DFT (LDA) run on GaF3 [Cmcm], neutral missing fluorine atom (v_F) (site 2 of 4), supercell size: 24 atoms (remark: doubtful: the moment doesn't fit the electron count, so bands are partly filled on this k-mesh) finished: M_tot per cell = 0.625 μ_B, largest on-site spin moment = 0.085 μ_B
DFT-PBEsol run on HoOH [F-43m], N substituting for O, 12.5% N (remark: doubtful) finished: M_tot per cell = 32.83 μ_B, largest on-site spin moment = 3.896 μ_B
DFT-r2SCAN run on inverse spinel Mg2TiO4 [Imma], neutral Mg vacancy (4-fold site), 28-atom cell finished: M_tot per cell = 2 μ_B, largest on-site spin moment = 0.472 μ_B
MS-PBEl run on wolframite-type InVO4 [P2/c], Er substituting for In, 1 in 4 finished: M_tot per cell = 3 μ_B, largest on-site spin moment = 2.884 μ_B
DFT-r2SCAN run on B4P2AsSb [R3m], neutral missing phosphorus atom (v_P) (site 2 of 2), supercell size: 72 atoms finished: M_tot per cell = 1.006 μ_B, largest on-site spin moment = 0.213 μ_B
LDA+U run on CaFeGaO4 [Cmcm], neutral lithium interstitial (Li_i), supercell size: 28 atoms finished: M_tot per cell = 1 μ_B, largest on-site spin moment = 4.074 μ_B
TM run on PdFeCl4 [I-4], chromium-on-iron substitution (Cr_Fe), substitution level 1/4 finished: M_tot per cell = 15.91 μ_B, largest on-site spin moment = 3.473 μ_B
DFT-PBEsol run on GeSe2 [I-42d], niobium-on-germanium substitution (Nb_Ge), substitution level 1/10 finished: M_tot per cell = 1 μ_B, largest on-site spin moment = 0.442 μ_B
TASK run on Cd3SeTe2 [P63mc], Sb substituting for Te (site 2 of 2), 1 in 12 (remark: doubtful: the moment doesn't fit the electron count, so bands are partly filled on this k-mesh) finished: M_tot per cell = 0.552 μ_B, largest on-site spin moment = 0.117 μ_B
DFT-PBEsol run on Co20Al3B6 [Fm-3m], bromine-on-boron substitution (Br_B), substitution level 1/6 (remark: doubtful) finished: M_tot per cell = 15.85 μ_B
HISS run on VMoPt14 [P4/mmm], neutral missing platinum atom (Va_Pt) (site 1 of 5), supercell size: 32 atoms (remark: doubtful) finished: M_tot per cell = 2.734 μ_B
DFT-HSE06 run on CsSrF3 [P4/mbm], neutral cesium self-interstitial (Cs_i), supercell size: 30 atoms (remark: doubtful) finished: M_tot per cell = 0.500 μ_B, largest on-site spin moment = 0.068 μ_B
TM run on K2Cr2O7 [C2/c], neutral missing chromium atom (v_Cr), supercell size: 44 atoms (remark: doubtful: the run may have ended in a false, metastable or unconverged electronic or spin state) finished: M_tot per cell = 0.000 μ_B, largest on-site spin moment = 0.755 μ_B
r2SCAN+D3(BJ)-ATM run on Cs3H2F [P-3m1], neutral missing cesium atom (v_Cs) (next to 3 F and 3 H), supercell size: 24 atoms finished: M_tot per cell = 1 μ_B, largest on-site spin moment = 0.181 μ_B
r2SCAN+rVV10 run on RuRhCo [I4mm], neutral missing ruthenium atom (v_Ru), supercell size: 27 atoms (remark: doubtful) finished: M_tot per cell = 21.36 μ_B
MVS run on ZnSiO3 [Pnma], In substituting for Si, 25% In (remark: doubtful: the moment doesn't fit the electron count, so bands are partly filled on this k-mesh) finished: M_tot per cell = 0.896 μ_B, largest on-site spin moment = 0.206 μ_B